Simulation summary

With PBEsol on HSE06 geometries, we obtain for substitutional Mg on the B site paired with substitutional Mg on the B site (Mg_B–Mg_B) in c-boron nitride (charge -1, spin 1/2, about C2v symmetry, nucleus: B with 4 N at 1.51 to 1.58 Å, 2.95 Å from the atom with the most spin, mean of 4 alike) an isotropic ¹¹B hyperfine coupling a of -4.03 MHz, an axial ¹¹B hyperfine coupling b (A∥ = a + 2b) of 0.53 MHz, a quadrupole coupling eQVzz/h of ¹¹B of -0.45 MHz and a net spin on the atom (in its Voronoi cell) of -0.002 electrons.